[DFT (r2SCAN)] AlFe5 (C2/m, no. 12), point defect S_i: binding energy Eb of one inserted S atom = -1.54 eV, effective volume of one added sulfur atom = 18.9 Å^3, change in total magnetic moment of the cell on adding one S atom = 0.09 μ_B
[hybrid DFT (HSE06)] Zn2Sn2SbAs3 (C2): theoretical Eg = 0.53 eV
[DFT (r2SCAN)] Ti3P-type Ta3Si: incompressibility = 221 GPa
[r2SCANh] ordered Mg0.5Cd0.5Se (P-4m2, no. 115), point defect v_Se^{0}, Se-rich growth conditions: energy of formation = 3.62 eV